* monoclinic Fe4Al13: r²SCAN+DMFT at 600 K with a fixed double counting (remark: with mostly assumed scattering) κel (DMFT, PM phase, T = 600 K) 6.8 W m⁻¹ K⁻¹
* In2Se2S (I41md): HSE06 calculated VBM–CBM gap 2.4 eV
* Si2 Th1 (P6/mmm): r²SCAN shear modulus 51 GPa, Young's modulus of elasticity 133 GPa
* ZrPtSn (F-43m), (110) surface: r²SCAN+rVV10 surface energy per unit area 2.1 J/m2
* Au1 Sn1 Te1 (Pca21): optB86b-vdW E_form -0.2 eV/atom
* CuCrO2 (R-3m): Boltzmann equation in the hybrid HSE06 mean fractional phonon linewidth ⟨Γ/ω⟩ at T = 300 K from HSE06 0.7 %
* Na1 O4 Ru1 (I41/a), double counting: following, bands: r2scan, kelvin: 600, wavelength: 633: r²SCAN+DMFT at 600 K with no U on the anions, paramagnetic lowest DMFT plasmon energy Ep (most conductive polarization or polarization average) 0.93 eV
* ordered Mg0.5Cd0.5Te0.75Se0.25 (C2): DD-r²SCANH with spin-orbit coupling DD-r²SCANH Eg(min. direct) − Eg(fundamental) 0.00 eV